When the 99Ru Mössbauer spectrum of TiRuPtCu (space group #47) is calculated with r2SCAN, the Ru Mössbauer isomer shift with respect to ruthenium metal is -0.22 mm/s, the ruthenium nuclear quadrupole coupling e²Qq is -0.60 mm/s, the Vzz(Ru) is -7.77 ×10²¹ V/m² and the EFG asymmetry (Ru) is 0.52.
When the 99Ru Mössbauer spectrum of MgRu2Ge (space group #63) is calculated with r2SCAN, the Ru Mössbauer isomer shift with respect to ruthenium metal is -0.46 mm/s, the ruthenium nuclear quadrupole coupling e²Qq is 0.13 mm/s, the Vzz(Ru) is 1.65 ×10²¹ V/m² and the EFG asymmetry (Ru) is 0.66.
When the 99Ru Mössbauer spectrum of La4RuAg2 (space group #12) is calculated with r2SCAN, the Ru Mössbauer isomer shift with respect to ruthenium metal is 0.28 mm/s, the ruthenium nuclear quadrupole coupling e²Qq is 0.86 mm/s, the Vzz(Ru) is 11.1 ×10²¹ V/m² and the EFG asymmetry (Ru) is 0.60.
When the 99Ru Mössbauer spectrum of EuRu2GeAs (space group #107) is calculated with r2SCAN, the Ru Mössbauer isomer shift with respect to ruthenium metal is -0.52 mm/s, the ruthenium nuclear quadrupole coupling e²Qq is 0.24 mm/s, the Vzz(Ru) is 3.04 ×10²¹ V/m² and the EFG asymmetry (Ru) is 0.31.
We ran r2SCAN on the 99Ru Mössbauer spectrum of Sc2FeRu4RhB2 (space group #127) and found that its Ru Mössbauer isomer shift with respect to ruthenium metal is -0.16 mm/s, its ruthenium nuclear quadrupole coupling e²Qq is 0.29 mm/s, its Vzz(Ru) is 3.70 ×10²¹ V/m² and its EFG asymmetry (Ru) is 0.14.
We ran r2SCAN on the 99Ru Mössbauer spectrum of Gd2RuO6 (space group #15) and found that its Ru Mössbauer isomer shift with respect to ruthenium metal is 0.37 mm/s, its ruthenium nuclear quadrupole coupling e²Qq is -1.40 mm/s, its Vzz(Ru) is -18.1 ×10²¹ V/m² and its EFG asymmetry (Ru) is 0.83.
When the 99Ru Mössbauer spectrum of YRuZn (space group Pnma) is calculated with r2SCAN, the Ru Mössbauer isomer shift with respect to ruthenium metal is -0.10 mm/s, the ruthenium nuclear quadrupole coupling e²Qq is -0.32 mm/s, the Vzz(Ru) is -4.17 ×10²¹ V/m² and the EFG asymmetry (Ru) is 0.41.
We ran r2SCAN on the 99Ru Mössbauer spectrum of BaRuAl3 (space group Pm-3m) and found that its Ru Mössbauer isomer shift with respect to ruthenium metal is -0.17 mm/s and its ruthenium nuclear quadrupole coupling e²Qq is 0.00 mm/s.
We ran r2SCAN on the 99Ru Mössbauer spectrum of RuIr2Ga4 (space group #139) and found that its Ru Mössbauer isomer shift with respect to ruthenium metal is -0.62 mm/s, its ruthenium nuclear quadrupole coupling e²Qq is -0.28 mm/s, its Vzz(Ru) is -3.62 ×10²¹ V/m² and its EFG asymmetry (Ru) is 0.00.
When the 99Ru Mössbauer spectrum of TiRuCl6 (space group P31m) is calculated with r2SCAN+rVV10, the Ru Mössbauer isomer shift with respect to ruthenium metal is -0.72 mm/s, the ruthenium nuclear quadrupole coupling e²Qq is 0.57 mm/s, the Vzz(Ru) is 7.34 ×10²¹ V/m² and the EFG asymmetry (Ru) is 0.00.
When the 99Ru Mössbauer spectrum of C11H19Cl2NO3RuS2 (space group #2) is calculated with r2SCAN+rVV10, the Ru Mössbauer isomer shift with respect to ruthenium metal is -0.50 mm/s, the ruthenium nuclear quadrupole coupling e²Qq is 0.50 mm/s, the Vzz(Ru) is 6.42 ×10²¹ V/m² and the EFG asymmetry (Ru) is 0.92.
When the 99Ru Mössbauer spectrum of Ca2LuRuO6 (space group #14) is calculated with r2SCAN, the Ru Mössbauer isomer shift with respect to ruthenium metal is 0.06 mm/s, the ruthenium nuclear quadrupole coupling e²Qq is -0.08 mm/s, the Vzz(Ru) is -1.05 ×10²¹ V/m² and the EFG asymmetry (Ru) is 0.83.
When the 99Ru Mössbauer spectrum of Li2MnRuO6 (space group C2) is calculated with r2SCAN, the Ru Mössbauer isomer shift with respect to ruthenium metal is 0.28 mm/s, the ruthenium nuclear quadrupole coupling e²Qq is -0.84 mm/s, the Vzz(Ru) is -10.8 ×10²¹ V/m² and the EFG asymmetry (Ru) is 0.07.
We ran r2SCAN on the 99Ru Mössbauer spectrum of HfMnRuPt (space group #216) and found that its Ru Mössbauer isomer shift with respect to ruthenium metal is -0.36 mm/s and its ruthenium nuclear quadrupole coupling e²Qq is 0.00 mm/s.
We ran r2SCAN on the 99Ru Mössbauer spectrum of La2YRu (space group Pnma) and found that its Ru Mössbauer isomer shift with respect to ruthenium metal is 0.21 mm/s, its ruthenium nuclear quadrupole coupling e²Qq is 0.44 mm/s, its Vzz(Ru) is 5.68 ×10²¹ V/m² and its EFG asymmetry (Ru) is 0.60.
When the 99Ru Mössbauer spectrum of Ca2ErRuO6 (space group #14) is calculated with r2SCAN, the Ru Mössbauer isomer shift with respect to ruthenium metal is 0.07 mm/s, the ruthenium nuclear quadrupole coupling e²Qq is -0.10 mm/s, the Vzz(Ru) is -1.24 ×10²¹ V/m² and the EFG asymmetry (Ru) is 0.80.
When the 99Ru Mössbauer spectrum of ScZrRuAl (space group P4mm) is calculated with r2SCAN, the Ru Mössbauer isomer shift with respect to ruthenium metal is -0.04 mm/s, the ruthenium nuclear quadrupole coupling e²Qq is 0.12 mm/s, the Vzz(Ru) is 1.55 ×10²¹ V/m² and the EFG asymmetry (Ru) is 0.00.
We ran r2SCAN on the 99Ru Mössbauer spectrum of CaRu2SiC (space group Cmcm) and found that its Ru Mössbauer isomer shift with respect to ruthenium metal is -0.11 mm/s, its ruthenium nuclear quadrupole coupling e²Qq is -0.74 mm/s, its Vzz(Ru) is -9.54 ×10²¹ V/m² and its EFG asymmetry (Ru) is 0.67.
We ran r2SCAN on the 99Ru Mössbauer spectrum of K3RuO4F (space group #140) and found that its Ru Mössbauer isomer shift with respect to ruthenium metal is 0.47 mm/s, its ruthenium nuclear quadrupole coupling e²Qq is -0.28 mm/s, its Vzz(Ru) is -3.63 ×10²¹ V/m² and its EFG asymmetry (Ru) is 0.00.
When the 99Ru Mössbauer spectrum of La2RuAl (space group #185) is calculated with r2SCAN, the Ru Mössbauer isomer shift with respect to ruthenium metal is -0.17 mm/s, the ruthenium nuclear quadrupole coupling e²Qq is 1.72 mm/s, the Vzz(Ru) is 22.2 ×10²¹ V/m² and the EFG asymmetry (Ru) is 0.12.
We ran r2SCAN on the 99Ru Mössbauer spectrum of Y5Ru2In (space group #140) and found that its Ru Mössbauer isomer shift with respect to ruthenium metal is 0.23 mm/s, its ruthenium nuclear quadrupole coupling e²Qq is -0.48 mm/s, its Vzz(Ru) is -6.22 ×10²¹ V/m² and its EFG asymmetry (Ru) is 0.13.
When the 99Ru Mössbauer spectrum of Y2RuRhGe2 (space group Pmc21) is calculated with r2SCAN, the Ru Mössbauer isomer shift with respect to ruthenium metal is -0.36 mm/s, the ruthenium nuclear quadrupole coupling e²Qq is 0.48 mm/s, the Vzz(Ru) is 6.17 ×10²¹ V/m² and the EFG asymmetry (Ru) is 0.35.
We ran r2SCAN on the 99Ru Mössbauer spectrum of EuRu2Si2 (space group #139) and found that its Ru Mössbauer isomer shift with respect to ruthenium metal is -0.29 mm/s, its ruthenium nuclear quadrupole coupling e²Qq is 0.62 mm/s, its Vzz(Ru) is 7.96 ×10²¹ V/m² and its EFG asymmetry (Ru) is 0.00.
We ran r2SCAN on the 99Ru Mössbauer spectrum of Cr3RuRh6 (space group P21/m) and found that its Ru Mössbauer isomer shift with respect to ruthenium metal is 0.00 mm/s, its ruthenium nuclear quadrupole coupling e²Qq is 0.08 mm/s, its Vzz(Ru) is 0.98 ×10²¹ V/m² and its EFG asymmetry (Ru) is 0.73.
We ran r2SCAN on the 99Ru Mössbauer spectrum of Hf6RuSb2 (space group #189) and found that its Ru Mössbauer isomer shift with respect to ruthenium metal is 0.27 mm/s, its ruthenium nuclear quadrupole coupling e²Qq is 1.40 mm/s, its Vzz(Ru) is 18.1 ×10²¹ V/m² and its EFG asymmetry (Ru) is 0.00.
When the 99Ru Mössbauer spectrum of La2Ru2Sn (space group C2/c) is calculated with r2SCAN, the Ru Mössbauer isomer shift with respect to ruthenium metal is 0.01 mm/s, the ruthenium nuclear quadrupole coupling e²Qq is -0.08 mm/s, the Vzz(Ru) is -0.98 ×10²¹ V/m² and the EFG asymmetry (Ru) is 0.88.
We ran r2SCAN on the 99Ru Mössbauer spectrum of SrFeRuGe2 (space group I-4m2) and found that its Ru Mössbauer isomer shift with respect to ruthenium metal is -0.42 mm/s, its ruthenium nuclear quadrupole coupling e²Qq is -0.06 mm/s, its Vzz(Ru) is -0.81 ×10²¹ V/m² and its EFG asymmetry (Ru) is 0.00.
When the 99Ru Mössbauer spectrum of LiYRuH6 (space group #216) is calculated with r2SCAN, the Ru Mössbauer isomer shift with respect to ruthenium metal is -0.06 mm/s and the ruthenium nuclear quadrupole coupling e²Qq is 0.00 mm/s.
When the 99Ru Mössbauer spectrum of Zr2RuPdSb2 (space group #122) is calculated with r2SCAN, the Ru Mössbauer isomer shift with respect to ruthenium metal is -0.34 mm/s, the ruthenium nuclear quadrupole coupling e²Qq is 0.05 mm/s, the Vzz(Ru) is 0.59 ×10²¹ V/m² and the EFG asymmetry (Ru) is 0.00.
When the 99Ru Mössbauer spectrum of ZrNiRuIn (space group #216) is calculated with r2SCAN, the Ru Mössbauer isomer shift with respect to ruthenium metal is -0.31 mm/s and the ruthenium nuclear quadrupole coupling e²Qq is 0.00 mm/s.
We ran r2SCAN on the 99Ru Mössbauer spectrum of YRuIrGa2 (space group #119) and found that its Ru Mössbauer isomer shift with respect to ruthenium metal is -0.45 mm/s, its ruthenium nuclear quadrupole coupling e²Qq is 0.60 mm/s, its Vzz(Ru) is 7.71 ×10²¹ V/m² and its EFG asymmetry (Ru) is 0.00.
When the 99Ru Mössbauer spectrum of Ac3Ru2O10 (space group #12) is calculated with r2SCAN, the Ru Mössbauer isomer shift with respect to ruthenium metal is 0.18 mm/s, the ruthenium nuclear quadrupole coupling e²Qq is -0.59 mm/s, the Vzz(Ru) is -7.64 ×10²¹ V/m² and the EFG asymmetry (Ru) is 0.92.